{"compound": "zirconium germanate", "space_group": "I41/amd, no. 141", "method": "WC", "remark": "doubtful: it includes the strain energy of another functional's geometry", "ΔH_f [eV per atom]": -2.60}